## clean (-111)-oriented monoclinic ZrO2 surface, N atom (bonded to 2 C, and to Zr of the surface) of intact adsorbed pyridine, adsorbate coverage of 0.75 per nm²
HSE06 ΔSCF on r²SCAN+rVV10 geometries results
remark: not checked against measurements
core-level N 1s binding-energy shift (relative to N bonded to 2 C in gaseous pyridine): 0.63 eV

## β-Si3N4(0001) with 6.0 NH2 and 6.0 NH per nm², N atom (in AlCl2H5HfN3; bonded to H, Al and Hf; donating an H bond to N) of the adsorbed product of the step Hf-N-H* + AlCl3 → Hf-N-AlCl2* + HCl (earlier: HfCl4 binds at N-H and loses Cl as HCl, then NH3 replaces the grafted group's Cl with NH2, releasing HCl (three times)), coverage 0.67 per nm²
r²SCAN ΔSCF on r²SCAN+rVV10 geometries results
remark: not checked against measurements; the product may have lower forms
ΔBE(N 1s) vs. gas-phase NH3 (reference N bonded to 3 H): -5.87 eV
initial-state part of BE(N 1s) − BE(1s of N bonded to 3 H in NH3 gas): -2.53 eV
N 1s BE shift due to final-state effects, referenced to N with 3 bonded H neighbors in NH3 vapor: -3.34 eV

## wurtzite AlN (P63mc), Sc on Al's site, charge 0, atom: N with 3 Al at 1.86 to 1.88 Å and 1 Sc at 2.04 Å, 2.0 Å from the defect
HSE06 ΔSCF on r²SCAN geometries results
remark: such values missed their lab check
N 1s core-level shift relative to the perfect crystal: -0.38 eV

## α-quartz SiO2 (P3221), N on O's site next to a vacancy of O, charge -1, atom: N with 2 Si at 1.62 Å, part of the defect
HSE06 ΔSCF on r²SCAN geometries results
remark: such values missed their lab check
N 1s core-level shift with respect to N_O in the -1 charge state: 0.02 eV

## bixbyite diindium trioxide, N–vacancy complex (N_O–V_O), charge +1, atom: N with 4 In at 2.10 to 2.23 Å, part of the defect
PBEsol ΔSCF on r²SCAN geometries results
remark: such values missed their lab check
N 1s core-level shift with respect to N_O in the -1 charge state: 1.25 eV

## HfO2(-111) (monoclinic, fluorinated, F coverage 18.3 nm⁻²), N atom (bonded to 2 C and Hf, and to Hf of the surface; N-C 1.47 to 1.48 Å, N-Hf 2.30 Å, N-surface Hf 2.45 Å) of intact adsorbed Hf(NMe2)4, adsorbate coverage of 0.76 per nm²
r²SCAN ΔSCF on r²SCAN+rVV10 geometries results
remark: not checked against measurements; the surface is metastable, as it has a lower form; a bond of the surface opens
N 1s binding energy shift relative to N bonded to 2 C and one Hf in gas-phase TDMAH: 1.90 eV
initial-state component of the N 1s XPS chemical shift with respect to N bonded to 2 C and Hf in gaseous tetrakis(dimethylamido)hafnium: 3.09 eV
N 1s binding-energy shift due to final-state effects, relative to nitrogen bonded to 2 C and Hf in gaseous tetrakis(dimethylamido)hafnium: -1.19 eV

## GaN (gallium mononitride), As on the Ga site (As_Ga), charge +2, atom: N with 1 As at 1.83 Å and 3 Ga at 2.04 to 2.05 Å, 1.8 Å from the defect
HSE06 ΔSCF on r²SCAN geometries results
remark: such values missed their lab check
N 1s core-level shift relative to the perfect crystal: 1.91 eV

## H-terminated Si(100)-(2×1) (one H per dimer atom), N atom (in C6H19AlN3; bonded to 2 C and Al; one of 2 alike) of reacted Al(NMe2)3 (turned into C6H19AlN3 (with H from the slab, on Si)), adsorbate coverage of 0.85 per nm²
HSE06 ΔSCF on r²SCAN+rVV10 geometries results
remark: not checked against measurements; other products may be lower
N 1s core-level shift vs. N bonded to 2 C and Al in gaseous tris(dimethylamido)aluminum: -1.12 eV

## amorphous InGaZnO4 with 6.9 OH per nm², N atom (in C8H25N4Zr; bonded to 2 C and Zr; one of 2 alike) of reacted Zr(NMe2)4 (turned into C8H25N4Zr (with H from the slab, on Ga and O)), coverage 0.86 per nm²
r²SCAN ΔSCF on r²SCAN+rVV10 geometries results
remark: not checked against measurements; one small patch, and a learned potential made the glass; the surface is metastable, as it has a lower form; other products may be lower
N 1s core-electron binding energy shift (ΔCEBE) from N attached to 2 C and one Zr in gaseous Zr(N(CH3)2)4: -0.59 eV
initial-state component of the N 1s chemical shift with respect to nitrogen bonded to 2 C and one Zr in gaseous tetrakis(dimethylamino)zirconium: 0.31 eV
final-state (screening) part of the N 1s shift (relative to N bonded to 2 C and Zr in gaseous Zr(NMe2)4): -0.90 eV

## TiN(111)/orthorhombic Hf0.5Zr0.5O2/TiN(111) stack with 5.6 additional O atoms per nm², N atom (bonded to 4 Ti at 1.85 to 2.43 Å; 2.2 Å from the defect's centre; 0.4 Å into the electrode from the electrode's outer plane that the polarization points towards) at interstitial O (2.6 Å into the electrode from the electrode's outer plane that the polarization points towards) in a stack
r²SCAN ΔSCF results
remark: atoms' shifts narrowly missed their lab check; one small model of the interface; the oxide has a head-to-head domain wall
N 1s binding energy shift with respect to the same atom without the defect: -1.35 eV

## amorphous Al2O3 with a surface OH density of 7.2 nm⁻², N atom (bonded to H and 2 C, and to Al of the surface) of intact adsorbed HNEtMe, adsorbate coverage of 0.90 per nm²
PBEsol ΔSCF on r²SCAN+rVV10 geometries results
remark: not checked against measurements; one small patch, and a learned potential made the glass; the surface is metastable, as it has a lower form
core-level N 1s binding-energy shift (relative to N bonded to H and 2 C in gaseous HNEtMe): 0.88 eV

## TiN(100) (clean surface), N atom (bonded to 2 C, and to Ti of the surface) of intact adsorbed pyridine, adsorbate coverage of 0.86 per nm²
RPBE ΔSCF on r²SCAN+rVV10 geometries results
remark: not checked against measurements
core-level N 1s binding-energy shift (relative to N bonded to 2 C in gaseous pyridine, after adding the adsorbate-free surface's work function): -4.02 eV

## bare Mo(110), N atom (bonded to 2 C and Ti, and to Mo of the surface; one of 3 alike) of intact adsorbed Ti(NMe2)4, coverage 0.89 per nm²
PBEsol ΔSCF on r²SCAN+rVV10 geometries results
remark: not checked against measurements
XPS chemical shift of N 1s relative to nitrogen bonded to 2 C and Ti in gaseous tetrakis(dimethylamido)titanium, corrected by adding the adsorbate-free substrate's work function: 0.53 eV

## (2×2)-O/Ru(0001) (0.25 ML, hcp hollow), N atom (bonded to 2 C and Zr, and to Ru of the surface; one of 2 alike) of intact adsorbed Zr(NMe2)4, adsorbate coverage of 0.99 per nm²
PBEsol ΔSCF on r²SCAN+rVV10 geometries results
remark: not checked against measurements
N 1s core-level shift with respect to N bound to 2 C and Zr in gaseous TDMAZ after adding the adsorbate-free surface's work function: 0.04 eV

## sinoite (disilicon dinitride oxide), oxygen divacancy (V_O–V_O), charge -2, atom: N with 3 Si at 1.70 to 1.76 Å, 2.7 Å from the defect
PBEsol ΔSCF on r²SCAN geometries results
remark: such values missed their lab check
N 1s core-level shift relative to the perfect crystal: -2.10 eV

## BN (boron nitride) (F-43m), O on the N site (O_N), charge -1, atom: N with 3 B at 1.48 to 1.49 Å, 5.4 Å from the defect
r²SCAN ΔSCF results
remark: such values missed their lab check
N 1s core-level shift relative to the perfect crystal: -2.57 eV
N 1s BE shift due to initial-state effects, relative to the perfect lattice: -2.58 eV
final-state contribution to the N 1s core-level shift relative to the perfect crystal: 0.01 eV

## bare Ir(111), N atom (bonded to 2 C and Zr; one of 2 alike) of intact adsorbed Zr(NMe2)4, coverage 0.98 per nm²
PBEsol ΔSCF on r²SCAN+rVV10 geometries results
remark: not checked against measurements
N 1s core-level shift with respect to N bound to 2 C and Zr in gaseous TDMAZ after adding the adsorbate-free surface's work function: 0.19 eV

## adsorbate-free (111) surface of CoSi2 with Si/Co/Si as its top three atomic layers, N atom (bonded to 2 Si and 2 Co of the surface) of reacted NF3 (split into N (on Co and Si) and 3 × F (on Si)), adsorbate coverage of 0.91 per nm²
r²SCAN ΔSCF on r²SCAN+rVV10 geometries results
remark: not checked against measurements; other products may be lower
N 1s BE shift from N with 3 bonded F neighbors in NF3 vapor (WF of the adsorbate-free surface added): -12.14 eV
initial-state contribution to ΔCEBE(N 1s) w.r.t. N bonded to 3 F in an isolated NF3 molecule, with the work function φ of the adsorbate-free slab added: -6.88 eV
screening contribution to the N 1s binding energy shift with respect to N bound to 3 F in gaseous NF3, with the work function of the adsorbate-free surface added: -5.26 eV

## adsorbate-free W(110), N atom (in NH; bonded to H, and to 3 W of the surface) of reacted NH2 (split into NH (on W) and H (on W)), adsorbate coverage of 0.88 per nm²
RPBE ΔSCF on r²SCAN+rVV10 geometries results
remark: not checked against measurements; other products may be lower
N 1s BE shift from N with 3 bonded H neighbors in NH3 vapor (WF of the adsorbate-free surface added): -3.32 eV

## Si2N2O/Si(001), N atom (bonded to 3 Si at 1.68 to 1.72 Å; 3.7 Å into the amorphous Si2N2O from the interface) in a stack
PBEsol ΔSCF on HSE06 geometries results
remark: atoms' shifts narrowly missed their lab check; one small model of the interface
N 1s binding energy shift relative to the average inside the amorphous Si2N2O: -0.55 eV
initial-state contribution to the N 1s core-level shift relative to the mean line inside the amorphous Si2N2O: -0.59 eV
total minus initial-state N 1s core-level shift (both relative to the mean line inside the amorphous Si2N2O): 0.04 eV

## monoclinic HfO2(010) sandwiched between TiN(001) electrodes with an excess of 3.7 O atoms/nm², N atom (bonded to 1 H at 1.04 Å and 3 Ti at 2.15 to 2.29 Å; bonded to the added H; 2.1 Å into the electrode from the electrode's outer plane) at interstitial H (2.7 Å into the electrode from the electrode's outer plane) in a stack
LAK ΔSCF on r²SCAN geometries results
remark: atoms' shifts narrowly missed their lab check; one small model of the interface
N 1s binding energy shift with respect to the same atom without the defect: 0.79 eV